{"compound": "PdAgZnIn", "space_group": "F-43m, cubic", "method": "hybrid DFT (HSE06)", "enthalpy of formation [eV atom⁻¹]": -0.37}
{"compound": "LaTiAl2O6", "space_group": "P4/mmm, tetragonal", "method": "DFT (r2SCAN)", "enthalpy of formation [eV atom⁻¹]": -3.14}
{"compound": "PtMoTe4", "space_group": "C2/m, monoclinic", "method": "rev-vdW-DF2", "enthalpy of formation [eV atom⁻¹]": -0.13}
{"compound": "Ga2AlAs3", "space_group": "Cm, monoclinic", "method": "PBEsol+D3", "remark": "doubtful: it includes the strain energy of another functional's geometry", "enthalpy of formation [eV atom⁻¹]": -0.34}
{"compound": "VHfS4", "space_group": "I-4, tetragonal", "system": "moments aligned ferromagnetically", "method": "WC", "remark": "doubtful: it includes the strain energy of another functional's geometry", "enthalpy of formation [eV atom⁻¹]": -0.85}
{"compound": "TaSn4S6Se4", "space_group": "P3m1", "method": "rVV10", "enthalpy of formation [eV atom⁻¹]": -0.49}
{"compound": "Na2H4InO4Br", "space_group": "P4/nmm, tetragonal", "method": "DFT (PBEsol)", "enthalpy of formation [eV atom⁻¹]": -1.38}
{"compound": "Gd2CuO4", "space_group": "I4/mmm", "method": "MACE-MPA-0 (machine-learned potential)", "enthalpy of formation [eV atom⁻¹]": -2.78}
{"compound": "MgCdZnHgS4", "space_group": "Pmm2", "method": "PET-OMAD-S (machine-learned potential)", "enthalpy of formation [eV atom⁻¹]": -0.75}
{"compound": "SrCaLa4O8", "space_group": "Amm2, orthorhombic", "method": "DFT (PBEsol)", "enthalpy of formation [eV atom⁻¹]": -3.24}
{"compound": "Mo4SSe6Te", "space_group": "Cm, monoclinic", "method": "rev-vdW-DF2", "enthalpy of formation [eV atom⁻¹]": -0.66}
{"compound": "InGe2", "space_group": "I4/mmm", "method": "vdW-DF3-opt1", "enthalpy of formation [eV atom⁻¹]": 0.22}
{"compound": "ZrTi3Ni4In2Sb2", "space_group": "C2, monoclinic", "method": "r²SCAN+rVV10", "remark": "doubtful: it includes the strain energy of another functional's geometry", "enthalpy of formation [eV atom⁻¹]": -0.59}
{"compound": "Li3SbSe4", "space_group": "I4/mmm", "method": "LAK", "remark": "doubtful: it includes the strain energy of another functional's geometry", "enthalpy of formation [eV atom⁻¹]": -0.67}
{"compound": "ScAuSn", "space_group": "P-62m", "method": "DFT (r2SCAN)", "enthalpy of formation [eV atom⁻¹]": -0.67}
{"compound": "SnGe3C", "space_group": "Imm2, orthorhombic", "method": "MACE-MPA-0 (machine-learned potential)", "enthalpy of formation [eV atom⁻¹]": 0.38}